Calculated properties

At the r2SCAN level, ZnIr4Ca2P3 [P-4m2, no. 115] shows a real dielectric function ε_1(633 nm) of 3.6 and an optical dielectric constant (imaginary part, 633 nm) of 20.

At the r2SCAN level, Pd4MgSrSb2 [R-3m, no. 166] shows a real dielectric function ε_1(633 nm) of 0.61 and an optical dielectric constant (imaginary part, 633 nm) of 16.

According to r2SCAN, Mo2ScB2 [P4/mbm, no. 127] has a real dielectric function ε_1(633 nm) of 8.9 and an optical dielectric constant (imaginary part, 633 nm) of 31.

At the r²SCAN+rVV10 level, Ba2Cu2SbAs [P-6m2] shows a real dielectric function ε_1(633 nm) of 11 and an optical dielectric constant (imaginary part, 633 nm) of 14.